formula; symmetry; case; theory; E_vac − EF [eV]
orthorhombic MgTiAu4(010) surface; Cmmm; t_film = 17.2 Å; GGA-PBEsol; 5.00